compound, case, functional, remark, result
reaction Ti(cyclo[CCHCHCHCH])(N(CH3)2)3* → Ti(N(CH3)2)3* + cyclo[CCHCHCHCH]* on Si-terminated TiSi(210) (axes b < c < a), -, harmonic transition-state theory on rev-vdW-DF2, "this method missed its lab check on barriers; an adsorbate's ring lies on the surface, and has nearly left its metal", log10 of the forward rate constant in s⁻¹ (200 °C) 1.9; log10 of the forward rate constant in s⁻¹ (300 °C) 3.7; log10 of the forward rate constant in s⁻¹ (400 °C) 4.9
monoclinic P21/c HfO2 co-doped with Al (3.12%) and P (3.12%) on the cation sublattice, "fully relaxed, single Hf30AlPO64 SQS", HSE06, -, mean static permittivity (at fixed strain) 17.6; lowest principal static permittivity (at fixed strain) 15.2; middle principal static permittivity (at fixed strain) 18.3; highest principal static permittivity (at fixed strain) 19.3